* LaMn2Si2B (P4/mmm, tetragonal), (101) slab, outermost layer Si, subsurface LaMn: r2SCAN workfunction 3.75 eV
* Nb3Cr3N (Fd-3m, cubic), (110) slab, outermost layer 2 Nb, subsurface CrN: r2SCAN workfunction 3.90 eV
* SmNiO3 (samarium nickel oxide) (Pnma, orthorhombic), (010) slab, outermost layer O, subsurface Ni: r2SCAN workfunction 6.57 eV
* NbTe4 (P4/mcc), (110) surface, ending in Te over Te and Nb: r2SCAN+rVV10 workfunction 4.00 eV